{"compound": "Hf3Zr2Se6Te4", "space_group": "P3m1, trigonal", "method": "DFT (LDA)", "density of states N(E) averaged over approximately E_F ± 0.4 eV [states/eV per atom]": 0.257}
{"compound": "CoPdZnO4", "space_group": "Imma", "system": "Al substituting for Zn, 1 in 4", "method": "AM05", "density of states N(E) averaged over approximately E_F ± 0.4 eV [states/eV per atom]": 0.572, "spin polarization P close to the Fermi level [%]": -27.51, "total magnetization of the cell [μB]": 7.251, "largest atomic spin magnetic moment [μB]": 2.608}
{"compound": "MoRu5", "space_group": "P-6m2", "system": "W substituting for Mo, 16.7% W", "method": "DFT-HSE06", "density of states N(E) averaged over approximately E_F ± 0.4 eV [states/eV per atom]": 0.716}
{"compound": "Ba2LaTi2O7", "space_group": "I4/mmm, tetragonal", "system": "neutral v_O center (site 3 of 3), calculated in a cell of 24 atoms", "method": "WC", "density of states N(E) averaged over approximately E_F ± 0.4 eV [states/eV per atom]": 0.384}
{"compound": "GaSe", "space_group": "Fm-3m", "method": "DFT-r2SCAN", "remark": "doubtful", "density of states N(E) averaged over approximately E_F ± 0.4 eV [states/eV per atom]": 0.346}
{"compound": "zeta′-Au5Sn", "system": "Ti_Au center (next to 9 Au and 3 Sn), on 1 of 20 sublattice sites", "method": "DFT-PBEsol", "density of states N(E) averaged over approximately E_F ± 0.4 eV [states/eV per atom]": 0.410}
{"compound": "Co3CuS8", "space_group": "R-3, rhombohedral", "method": "rev-vdW-DF2", "density of states N(E) averaged over approximately E_F ± 0.4 eV [states/eV per atom]": 0.592}
{"compound": "ScHfSb", "space_group": "P4/nmm, tetragonal", "method": "DFT-HSE06", "density of states N(E) averaged over approximately E_F ± 0.4 eV [states/eV per atom]": 0.603}